Computed values

2H-GaP by GLLB-SC => hole eff. mass (directional harmonic avg.) 0.301 m₀ [measured: GaP (cubic, F-43m): hole mass = 0.6 m_e]